First-principles data

- (11-20) rhombohedral Be6 Ni1 Zn1 surface (R-3m, no. 166), 5.5 Å film: r2SCAN+rVV10 electronic DOS in a window of about ±0.2 eV centered on the Fermi energy 0.351 states/eV per atom
- (1 1 0) cubic Co1 Y2 Zn1 surface (Fm-3m, no. 225), 4.8 Å film: PBEsol electronic DOS in a window of about ±0.2 eV centered on the Fermi energy 1.044 states/eV per atom
- hexagonal C2 Ga1 Mn4 Zn1 (P-6m2, no. 187): r²SCAN electronic DOS in a window of about ±0.2 eV centered on the Fermi energy 0.349 states/eV per atom, degree of spin polarisation around EF -29.07 %, largest local magnetic moment (spin contribution) 2.540 μ_B
- (1 0 0) monoclinic Cu1 Rh1 Se4 surface (P2/m, no. 10), 4.8 Å film: r²SCAN electronic DOS in a window of about ±0.2 eV centered on the Fermi energy 0.741 states/eV per atom
- (0 0 1) orthorhombic Au1 Ca1 Zn2 surface (Cmcm, no. 63), 10.2 Å film: PBEsol (remark: doubtful) electronic DOS in a window of about ±0.2 eV centered on the Fermi energy 0.486 states/eV per atom
- (1 0 0) triclinic As2 Pd8 Sn1 surface (P-1, no. 2), 4.5 Å film: r²SCAN electronic DOS in a window of about ±0.2 eV centered on the Fermi energy 0.369 states/eV per atom
- hexagonal FeGe (P6/mmm), (10-11) surface, 4.8 Å film: PBEsol electronic DOS in a window of about ±0.2 eV centered on the Fermi energy 0.646 states/eV per atom, degree of spin polarisation around EF -15.45 %, largest local magnetic moment (spin contribution) 1.952 μ_B
- cubic Ga1 Ir1 Rh1 Zn1 (F-43m, no. 216): v2-sregTM electronic DOS in a window of about ±0.2 eV centered on the Fermi energy 0.249 states/eV per atom, mean Fermi velocity ⟨vF⟩ 8.991 10⁵ m/s
- (1 0 1) tetragonal Bi1 Ga2 Sn2 surface (I4/mmm, no. 139), 3.8 Å film: r²SCAN electronic DOS in a window of about ±0.2 eV centered on the Fermi energy 0.569 states/eV per atom
- (1 1 0) tetragonal Co5 Cu1 Ga4 surface (P4/mmm, no. 123), 4.0 Å film: r²SCAN electronic DOS in a window of about ±0.2 eV centered on the Fermi energy 0.513 states/eV per atom, degree of spin polarisation around EF -33.29 %, largest local magnetic moment (spin contribution) 1.776 μ_B
- Ge1 Nb1 Sc1, (001)-oriented film, about 7 Å thick (on the ordered crystal's own axes), with La for the outermost Sc: HSE06 electronic DOS in a window of about ±0.2 eV centered on the Fermi energy 0.771 states/eV per atom
- ZrWSi (Pnma), (100) surface, 10.4 Å film: HSE06 electronic DOS in a window of about ±0.2 eV centered on the Fermi energy 0.354 states/eV per atom
- Cu2 Mg3 Rh1, (110)-oriented film, about 9 Å thick, with Ag for the outermost Mg: HSEsol (remark: doubtful) electronic DOS in a window of about ±0.2 eV centered on the Fermi energy 0.277 states/eV per atom
- hexagonal As1 Co2 Te2 (P63/mmc, no. 194), ultrathin sheet, 2 layers: LDA electronic DOS in a window of about ±0.2 eV centered on the Fermi energy 0.574 states/eV per atom
- Bi1 In2 Sr1, (100)-oriented film, about 10 Å thick (on the ordered crystal's own axes), with Tl for the outermost In: HISS+SOC (remark: doubtful) electronic DOS in a window of about ±0.2 eV centered on the Fermi energy 0.327 states/eV per atom
- (11-20) rhombohedral Na1 S2 Zr1 surface (R-3m, no. 166), 5.4 Å film: r²SCAN electronic DOS in a window of about ±0.2 eV centered on the Fermi energy 0.167 states/eV per atom